First-principles data

formula & symmetry & theory & remark & smallest eigenvalue of the κ$_{lat}$ tensor (r2SCAN+U+vdW, T = 300 K) [W m⁻¹ K⁻¹] & κ$_L$,max/κ$_L$,min (300 K, r2SCAN+U+vdW) & average κ$_L$ at 300 K (r2SCAN+U+vdW) [W m⁻¹ K⁻¹] \\
\hline
VWO5 & P4/n & Boltzmann equation in r²SCAN+U+rVV10 & without scattering by spins & 2.51 & 2.62 & 5.22 \\